DFT results

non-crystalline InGaZnO$_4$ formed by cooling at 270 kelvin per picosecond, O atom (bonded to 2 In and 2 Zn; to 3 In and 1 Zn without the defect; 3.96 Å from the defect) at an O vacancy holding two H (charge 0; as two H on metals; the missing O was bonded to 2 In and 1 Ga; nearest metals Ga at 1.8 Å, In at 2.3 Å, Zn at 2.8 Å, In at 2.9 Å and Zn at 3.5 Å); r²SCAN (remark: such values missed their lab check; a learned potential made the glass; includes a lasting rearrangement of the glass); C_Q(¹⁷O): -3.01 MHz; EFG tensor asymmetry: 0.33